{"compound": "PuS₂Br₂", "space_group": "#12", "method": "r2SCAN+rVV10", "principal EFG component Vzz at the Br site [×10²¹ V/m²]": -9.30, "electric field gradient asymmetry η at the bromine nucleus": 0.85, "absolute value of eQV_zz/h at the bromine nucleus [MHz]": 69.4, "position of the highest-frequency peak in the bromine NQR spectrum [MHz]": 38.6}
{"compound": "C₂₀H₂₀CdN₂O₈", "space_group": "#2", "method": "r2SCAN+rVV10", "in-plane effective electron mass m*e,∥ [m0]": 5.6, "electron density-of-states effective mass [m0]": 6.3, "electron effective density of states (Nc) at 300 K [per cm³]": 3.9e+20, "energy of the next conduction band above the lowest one [eV]": 1.11, "hole effective mass mp* [m0]": 42, "effective mass of holes within the layers [m0]": 44}
{"compound": "Y₂La₉Ca", "space_group": "#123", "method": "r²SCAN", "shortest La–Y distance [Å]": 3.74, "minimum La–La interatomic distance [Å]": 3.75, "shortest Ca–La distance [Å]": 3.77}
{"compound": "ZrTi2Co9", "space_group": "R-3m", "method": "r²SCAN", "Zr 4d partial density of states at the Fermi level per eV per Zr atom": 0.74, "Ti 3d partial density of states at the Fermi level per eV per Ti atom": 0.88, "Co 3d partial density of states at the Fermi level per eV per Co atom": 0.97}
{"compound": "V5Fe4Ru", "space_group": "P4/mmm", "method": "r²SCAN", "principal EFG component Vzz at the Ru site [×10²¹ V/m²]": 1.51, "electric field gradient asymmetry η at the ruthenium nucleus": 0.00, "absolute value of eQV_zz/h at the ruthenium nucleus [MHz]": 16.8, "position of the highest-frequency peak in the ruthenium NQR spectrum [MHz]": 5.05}
{"compound": "C₁₂H₈Cl₂N₂O₅", "space_group": "#2", "method": "r2SCAN+rVV10", "per-atom electron population of the occupied C(2p) states": 2.6, "mean energy of the filled carbon 2p states measured from the valence band edge [eV]": -5.50, "per-atom electron population of the occupied H(1s) states": 0.6, "mean energy of the filled hydrogen 1s states measured from the valence band edge [eV]": -6.64, "per-atom electron population of the occupied O(2p) states": 4.5, "mean energy of the filled oxygen 2p states measured from the valence band edge [eV]": -4.44}
{"compound": "BiGa₂O₆As", "space_group": "#15", "method": "HSE06", "computed electronic band gap [eV]": 3.44}
{"compound": "BaMg2PtGe", "space_group": "I4mm", "method": "r²SCAN", "absolute value of eQV_zz/h at the magnesium nucleus [MHz]": 4.16, "position of the highest-frequency peak in the magnesium NQR spectrum [MHz]": 1.20, "principal EFG component Vzz at the Ge site [×10²¹ V/m²]": 6.42, "electric field gradient asymmetry η at the germanium nucleus": 0.00, "absolute value of eQV_zz/h at the germanium nucleus [MHz]": 30.4, "position of the highest-frequency peak in the germanium NQR spectrum [MHz]": 5.07}
{"compound": "ZrHf₂Ce₃P₆", "space_group": "#12", "method": "r²SCAN", "worst-axis ρ0λ [×10⁻¹⁶ Ω m²]": 27.4, "spin polarization of the current [%]": -53}
{"compound": "HfCaO₃", "space_group": "#140", "method": "r²SCAN", "pressure coefficient of the band gap dE_g/dP [meV/GPa]": 2.7, "computed derivative of the band gap with respect to ln V [eV]": -0.44, "computed aV (lowest direct gap) [eV]": -0.51, "bulk modulus B [GPa]": 166}
{"compound": "Be₂AgCl₆", "space_group": "#15", "method": "r²SCAN", "shortest Be–Cl distance [Å]": 1.99, "shortest Ag–Cl distance [Å]": 2.52}
{"compound": "La2Cu7Ga3", "space_group": "P2/m", "method": "r²SCAN", "C11 [GPa]": 155, "C12 [GPa]": 80.1, "C13 [GPa]": 71.1, "C22 [GPa]": 179, "C23 [GPa]": 69.6, "C33 [GPa]": 162}
{"compound": "Al₂Sr₃Ge₄", "space_group": "#12", "method": "r²SCAN", "avg. Bader charge (Sr) [e]": 1.35, "avg. Bader charge (Al) [e]": 1.51, "avg. Bader charge (Ge) [e]": -1.76}
{"compound": "Al₅Ir₆Mn", "space_group": "#65", "method": "r²SCAN", "formation energy from the elements [eV atom⁻¹]": -0.96}
{"compound": "Li₇OF₅", "space_group": "#63", "method": "r2SCAN+SOC", "valence-band spin splitting [meV]": 0.00, "valence-band linear Rashba/Dresselhaus spin-splitting coefficient [eV Å]": 0.00, "conduction band spin-splitting energy [meV]": 0.00, "spin-splitting strength α in the conduction band [eV Å]": 0.00}
{"compound": "Al₅CrY", "space_group": "#123", "method": "r²SCAN", "abs. cross section per particle volume (small sphere in water, 400–700 nm) [μm²/μm³]": 13, "abs. cross section per particle volume (small sphere in water, 700–1350 nm) [μm²/μm³]": 6.3}